TiSTe, neutral V_Ti defect in a sheet, supercell of 36 atoms at an in-plane biaxial strain of +3% | PBEsol (remark: doubtful) | E_vac − E_VBM 5.53 eV
2H-carborundum [P63mc], (10-10) surface, 13.3 Å thick hydrogen-passivated film | HSE06@PBE | E_vac − E_VBM 5.53 eV
Mg2SnBr6 [C2/m], sheet, layer count 2 | PBE+D3(BJ) | E_vac − E_VBM 6.23 eV
GeSi2 [C2/m], (001) surface, 22.5 Å thick hydrogen-passivated film | HSE06@PBE | E_vac − E_VBM 4.68 eV
InAl3AsBi3 [Cm], (010) surface, 11.1 Å film | r2SCAN+rVV10 | E_vac − E_VBM 4.64 eV
6R-lead diiodide, sheet, 1L | PBE+D3(BJ) | E_vac − E_VBM 6.33 eV
Hf2SnO6, sheet | HSE06@PBE | E_vac − E_VBM 9.30 eV
SnGe3 [C2/m], (001) surface, 7.1 Å thick hydrogen-passivated film | PBEsol | E_vac − E_VBM 4.64 eV
GeSiO4 [Cmmm], (100) surface, 9.1 Å thick | LDA | E_vac − E_VBM 8.17 eV
Si2CN4 [Aea2], (100) surface, 8.3 Å thick | PBE | E_vac − E_VBM 6.51 eV
SnSiO4 [Cmmm], (010) surface, 6.4 Å thick | PBEsol | E_vac − E_VBM 7.57 eV
ScAlN2 [P4/mmm], (110) surface, 6.4 Å film | PBE | E_vac − E_VBM 3.49 eV